Computed values

Compound; Space group; Case; Theory; Density of states within about 0.2 eV of the Fermi level [states/eV per atom]
Au4 Zn1(0001) surface; R-3m; thickness t = 11.4 Å; r²SCAN; 0.257